First-principles data

At the r2SCAN on r2SCAN+rVV10 geometries level, a surface Zr atom (bonded to 6 O, and to Cl of the adsorbate; 1.3 Å below the adsorbate-free surface's top heavy atom; one of 4 alike) beside reacted PCl3 (split into Cl2P (on O and Zr) and Cl (on Zr)) on bare monoclinic ZrO2(-111) (coverage 0.75 per nm²) (remark: other products may be lower) shows a net Bader charge of the zirconium atom in the ground state of 2.63 e, a net Bader charge of the core-ionized zirconium atom, core-hole charge included of 2.65 e and a CLS_max − CLS_min for Zr 3d5/2 over like atoms (initial state) of 0.39 eV.